NiTa2O6 [C2/m] / LC-ωPBE / total magnetic moment per atom 0.22 Bohr magnetons per atom
YCo2P2 [I4/mmm, #139] / revTPSS / total magnetic moment per atom 0.29 Bohr magnetons per atom
Ba3CaFe2O9 [P-3m1, #164] / rMS-RPBEl / total magnetic moment per atom 0.00 Bohr magnetons per atom
ordered MnCd0.5Zn0.5O2 [I-42m, #121] / DFT-r2SCAN (remark: not the ground state) / total magnetic moment per atom 1.25 Bohr magnetons per atom
CdLa2VO6 [R-3, #148] / MS-PBEl / total magnetic moment per atom 0.10 Bohr magnetons per atom
MgMnCo2 [P4/mmm] / r2SCAN+SOC / total magnetic moment per atom 1.03 Bohr magnetons per atom
NaCrTiS4 [Cm, #8], at 10 GPa / TPSSh / total magnetic moment per atom 0.43 Bohr magnetons per atom
Fe3Co4Ge [P4/mmm], at 8 GPa / r2SCAN+rVV10 / total magnetic moment per atom 1.95 Bohr magnetons per atom
MnAuF6 [R-3, #148] / r2SCAN+rVV10 / total magnetic moment per atom 0.25 Bohr magnetons per atom
B2 CoFe [Pm-3m], +2.4% biaxial strain in the (110) plane / HISS / total magnetic moment per atom 2.50 Bohr magnetons per atom [experiment: unstrained CoFe (Pm-3m): saturation moment per atom 2.5 μB (0 K)]
Fe2Ga2S5 [P-3m1, #164], -1.2% uniaxial strain along [11-20] / optB86b-vdW (remark: not the ground state) / total magnetic moment per atom 0.82 Bohr magnetons per atom
MoI3 [C2/m] / DFT-r2SCAN / total magnetic moment per atom 0.00 Bohr magnetons per atom
cubic Mn2RuSn [F-43m, #216], -1.5% biaxial strain in the (111) plane, other dimensions held / HISS / total magnetic moment per atom 2.07 Bohr magnetons per atom
CoNi5 [P4/mmm] / WC / total magnetic moment per atom 0.79 Bohr magnetons per atom
Sc2ZrTiAg8 [I4/mmm] / AM05 / total magnetic moment per atom 0.06 Bohr magnetons per atom
ScVO2Br2 [Pmm2, #25] / TASK / total magnetic moment per atom 0.33 Bohr magnetons per atom
stannite-type copper manganese tin selenide, +1% biaxial strain in the (001) plane / optB88-vdW / total magnetic moment per atom 0.61 Bohr magnetons per atom
Co4AgRuAl4 [P2/m] / DFT (LDA) / total magnetic moment per atom 0.45 Bohr magnetons per atom
MgVCl6 [R-3, #148] / DFT-PBEsol / total magnetic moment per atom 0.12 Bohr magnetons per atom
LaEuPo2 [P4/mmm, #123], +2.25% shear strain between [001] and [100] / DFT-PBEsol / total magnetic moment per atom 1.76 Bohr magnetons per atom
TiTa2V3N6 [P3m1], on the lattice of TiTa2Nb3N6 / r2SCAN+D3(BJ) / total magnetic moment per atom 0.08 Bohr magnetons per atom
NiC2N2SeS [Cm, #8], -1.5% uniaxial strain along [010] / r2SCAN+SOC / total magnetic moment per atom 0.29 Bohr magnetons per atom
FeCu4S4 [I-42m, #121], +3% uniaxial strain along [001] / DFT-r2SCAN / total magnetic moment per atom 0.44 Bohr magnetons per atom
D019 WCo3 [P6_3/mmc, #194], +3% biaxial strain in the (10-10) plane / DFT-r2SCAN / total magnetic moment per atom 0.50 Bohr magnetons per atom
Mn2Bi [P4/nmm, #129] / DFT-r2SCAN (remark: not the ground state; doubtful: two programs disagree under PBEsol) / total magnetic moment per atom 2.62 Bohr magnetons per atom
Co3RuPd4Si4 [I-42m, #121] / DFT-r2SCAN / total magnetic moment per atom 0.31 Bohr magnetons per atom
CrSnO2 [P6_3/mmc, #194], +1.5% biaxial strain in the (11-20) plane / TASK / total magnetic moment per atom 0.75 Bohr magnetons per atom
Ru7Al2 [P-3m1, #164] / WC / total magnetic moment per atom 0.17 Bohr magnetons per atom
HfV3C2N2 [P3m1, #156], on the lattice of HfTa3C2N2 / r2SCAN-L / total magnetic moment per atom 0.37 Bohr magnetons per atom
L21 Co2FeAl, -3.6% uniaxial strain along [001], other dimensions held / DFT-HSE06 / total magnetic moment per atom 1.25 Bohr magnetons per atom [experiment: unstrained Co2FeAl (L2_1, Fm-3m): saturation moment per atom 1.23 μB]
LaCuMnGe2 [I-4m2] / DFT-r2SCAN / total magnetic moment per atom 0.80 Bohr magnetons per atom
BaFeSeO6 [P312] / PBEsol+SOC / total magnetic moment per atom 0.22 Bohr magnetons per atom